Computed values

orthorhombic Cu2HgSnSe2S2 (Fmm2) by BEEF-vdW (remark: doubtful: it includes the strain energy of another functional's geometry) -> formation enthalpy -0.3 eV per atom
monoclinic Co2PtNi3Al6 (P2/m), (100)-oriented surface, 18.3 Å thick layer by r2SCAN+rVV10 (remark: doubtful: it includes the strain energy of another functional's geometry) -> γ_surf 2.2 J/m2
YIr2O6, (11-20) thin film, thickness: approx. 10 Å, indexing: ordered cell, substitution: C for outermost O by HSE -> average DOS within approximately ±0.2 eV of the Fermi level 0.273 states/eV per atom
trigonal SrMn2F6 (P-31m), neutral fluorine self-interstitial, 27 atoms/cell by TM -> net magnetic moment of the simulation cell (spin only) 29 Bohr magnetons, maximum site-projected spin moment 4.561 Bohr magnetons
tetragonal V5S4 (I4/m) by GGA-PBEsol -> average DOS within approximately ±0.4 eV of the Fermi level 0.615 states/eV per atom
tetragonal MnGaGe (I4/mmm), (100)-oriented surface, 7.8 Å thick layer by HSE -> average DOS within approximately ±0.2 eV of the Fermi level 0.315 states/eV per atom, maximum site-projected spin moment 4.289 Bohr magnetons
tetragonal Hf2FeIn (P4/mmm), (110)-oriented surface, 6.4 Å thick layer by mBEEF -> E_vac − E_F 4.1 eV
SrRhZn (P4/nmm), (100) surface, 11.2 Å film by r²SCAN -> mean nearest-neighbour distance 2.647 Å, height difference between the highest and lowest nuclei in the film 9.346 Å, minimum interatomic distance 2.443 Å
hexagonal SrCuGe (P63/mmc), neutral strontium self-interstitial, 24 atoms/cell by r²SCAN -> average DOS within approximately ±0.4 eV of the Fermi level 0.406 states/eV per atom
rhombohedral MgCu2Zn4 (R-3m), (0001)-oriented surface, 12.4 Å thick layer by HISS -> average DOS within approximately ±0.2 eV of the Fermi level 0.245 states/eV per atom
Zr2NiSi3 (Fmmm), neutral Ni-on-Si antisite (site 2 of 2), 24-atom cell, from the pure elements by HSE (remark: doubtful: it includes the strain energy of another functional's geometry) -> defect formation enthalpy ΔH_f 0.5 eV
MnRuNiAl (F-43m) by r²SCAN -> average DOS within approximately ±0.2 eV of the Fermi level 0.395 states/eV per atom, average Fermi velocity 1.972 10⁵ m/s, spin polarization near the Fermi level 76.43 %, maximum site-projected spin moment 3.484 Bohr magnetons
alpha-diniobium carbide (Pnma), (010)-oriented surface, 4.6 Å thick layer by PET-OMAD-S (machine-learned potential) -> γ_surf 3.1 J/m2
monoclinic TaNbNi2Al4 (Cm) by r²SCAN -> unit cell dimension a 8.964 Å, lattice parameter b 3.765 Å, lattice constant c 7.602 Å
chalcopyrite-type zinc silicon phosphide, mercury atom occupying a zinc lattice site, substitution level 1/10 by GGA-PBEsol -> ΔE_sub 0.9 eV
tetragonal TiNbMo2Al12 (I4/mmm), neutral vacancy on the aluminum sublattice (next to 8 Al and 4 Mo), 32 atoms/cell by r²SCAN -> average DOS within approximately ±0.4 eV of the Fermi level 0.228 states/eV per atom
tetragonal TaNbW2 (P4/mmm) by PET-OMAD-S (machine-learned potential) -> c44 59.92 GPa, Poisson's ratio (Hill) 0.376, polycrystalline longitudinal sound velocity 4.355 km/s, isotropic aggregate V_S 1.941 km/s, Debye temperature (elastic) 256.0 K
cubic Mg2LaAg (F-43m), neutral antisite magnesium on the lanthanum sublattice, 64-site supercell, all Δμ = 0 relative to the elemental phases by r2SCAN+SOC (remark: doubtful: it includes the strain energy of another functional's geometry) -> defect formation enthalpy ΔH_f 1.4 eV
KReO4 (I41/a), neutral Re vacancy, 24-atom cell by optB86b-vdW -> net magnetic moment of the simulation cell (spin only) 2.999 Bohr magnetons, maximum site-projected spin moment 0.653 Bohr magnetons
tetragonal Sr2Au4SnGe3 (P-4m2) by PET-OMAD-S (machine-learned potential) -> volume per atom 22 Å³/atom
tetragonal Sr2Ti2Bi2OF2 (I4/mmm), (100)-oriented surface, 4.1 Å thick layer by GGA-PBEsol -> γ_surf 0.8 J/m2
tetragonal dihafnium silicide (I4/mcm), lead atom occupying a silicon lattice site, substitution level 1/8 by r2SCAN+SOC (remark: doubtful: it includes the strain energy of another functional's geometry) -> ΔE_sub 2.6 eV
tetragonal VCr3 (P4/mmm), neutral vacancy on the vanadium sublattice, 32-site supercell, μ_V at the V-rich limit by HSE (remark: doubtful: it includes the strain energy of another functional's geometry) -> defect formation enthalpy ΔH_f 4.7 eV
monoclinic HfZrSnS2Se4 (Cm) by N12 (remark: doubtful: it includes the strain energy of another functional's geometry) -> formation enthalpy -1.0 eV per atom
Co2Ge (P4/nmm), neutral Co-on-Ge antisite, 24-atom cell by GGA-PBEsol -> mean radial displacement of the defect's first coordination shell (positive outward) -0.022 Å, maximum atomic displacement in the host lattice 0.070 Å
15R-silicon carbide, vanadium atom occupying a silicon lattice site (site 5 of 5), substitution level 1/35 by r²SCAN -> net magnetic moment of the simulation cell (spin only) 1 Bohr magnetons
niobium, (001) thin film, ca. 14 Å thick, outermost niobium exchanged for titanium by HSE12 -> net magnetization 0.7 μB/atom
orthorhombic YLuO3 (Pnma) by HSEsol -> median optical excitation energy 10.38 eV
tetragonal BeHgS2 (P-4m2), indium atom occupying a mercury lattice site, substitution level 1/8 by HSE -> calculated widest band gap in the vicinity of the Fermi level 1.951 eV, calculated electronic gap between occupied and empty levels 0.000 eV
triclinic SnC2N2S2 (P-1), chlorine atom occupying a sulfur lattice site (site 1 of 2), substitution level 1/8 by DD-RSH-CAM -> calculated electronic gap between occupied and empty levels 2.652 eV, net magnetic moment of the simulation cell (spin only) 1 Bohr magnetons, maximum site-projected spin moment 0.339 Bohr magnetons
ZrSn2S2Se4 (C2/m), sheet, 2 layers by HSE06+D3 (remark: doubtful: differences from other cells or methods may come from unequal k-meshes, smearings or other settings) -> calculated E_g (direct) 1.524 eV
tetragonal InAl2P2As (I-4m2), (100)-oriented surface, 8.0 Å thick layer by BEEF-vdW -> ionization energy 5.7 eV